Computed values

1. InGaZnO₄ in the R3m structure with 11.1% Re occupancy of the Zn positions (dopant density 1.4×10²¹ cm⁻³), crystal with Ga layers and Zn layers kept apart, neutral dopants (q = 0) in a periodic array, cell vectors fixed at the undoped r2SCAN lattice, site symmetry 1, no spin-orbit interaction: HSE06 on r2SCAN geometries (remark: not checked against measurements; another form is close in energy, and other methods may prefer it) calculated mean energy of the third-lowest majority-spin impurity band in the gap (above the valence band edge) 2.38 eV, calculated bottom of the third-lowest majority-spin impurity band in the gap (above the valence band edge) 2.21 eV, calculated top of the third-lowest majority-spin impurity band in the gap (above the valence band edge) 2.50 eV, filling of the third-lowest majority-spin impurity band in the gap 100 %, share on Re of the third-lowest majority-spin impurity band in the gap 62 %, share on Re's neighbors of the third-lowest majority-spin impurity band in the gap 25 %